First-principles data

Hf4N4SO (space group Cmmm); SevenNet-l3i5 (machine-learned potential); bulk modulus 124 GPa
In3GaAl2Sb6 (space group P3m1); PET-MAD-S 1.6+D3(BJ) (machine-learned potential); bulk modulus 48 GPa
potassium tellurate (K2TeO4) (space group I-42m); DFT (LDA); bulk modulus 21 GPa
Ca2Pb3O8 (space group C2/m); SevenNet-0 (machine-learned potential); bulk modulus 88 GPa
Hf2MoSb (space group P4/mmm); PET-OMat-S (machine-learned potential); bulk modulus 134 GPa
RhGeO4 (space group Cmmm); DFT-HSE06; bulk modulus 267 GPa
FrLuTe2 (space group P63/mmc); DFT-PBEsol; bulk modulus 31 GPa
GaAsO3 (space group R3m); DFT (LDA); bulk modulus 111 GPa